Crystal, Space group, System, Theory, Theoretical VBM–CBM gap [eV]
monoclinic TiZrHfSe6, Cm, -, HSE06+D3, 0.6
monoclinic Ge5H10N2Te2, C2/c, under 6 GPa, DFT-HSE06, 2.7
CaSrZr2O6, I-42m, at 4 GPa, GLLB-SC, 7.0
Ca5Bi2O2, P4/mmm, +2.4% biaxial strain in the (001) plane, PBEsol+D3, 0.9
triclinic Ge4RuP4, P1, -, DFT-HSE06, 2.0
tetragonal Sn3Y, P4/mmm, -, DFT-HSE06, 0.0
trigonal In3Au4Y2, P-3m1, with the lattice vectors of Y2Ni4In3, DFT-r2SCAN, 0.0
monoclinic Ga4In4As6BiSb, Pm, -, DFT-r2SCAN, 0.0